Computed values

| Formula | Space group | Case | Theory | Defect formation energy [eV] |
|---|---|---|---|---|
| InGa₇As₃Sb₅ | Pm, No. 6 | neutral Sb vacancy (VSb) (site 2 of 5), 32-atom simulation cell, with respect to the elemental phases | PBEsol | 1.83 |